Simulation summary

[PW91] SrWO2Se [P4/mmm, tetragonal] (remark: doubtful: it includes the strain energy of another functional's geometry): E_f = -1.64 eV per atom
[SevenNet-l3i5 (machine-learned potential)] Pb2SnTiO6 [Fm-3m, cubic]: E_f = -1.83 eV per atom